Simulation summary

Ga₂O₃ (amorphous), reaction Ga-O + NH3 → Ga-NH2 + H-O of one molecule with one Ga-O bond, at one 1.79 Å bond picked for a low transition state and for a low product, with the attacked Ga bonded to 4 O, and the leaving O to 2 Ga at an angle of 103° to the bond, at the transition state | r2SCAN+rVV10 (remark: a learned potential made the glass; other bonds change too; the attacked bond doesn't fully break) | attacked-Ga Bader charge 1.89 e | net atomic charge of the leaving O from Bader analysis -1.28 e | q_Bader(N of the molecule) -1.38 e | Bader effective charge of the H atom that undergoes transfer 0.61 e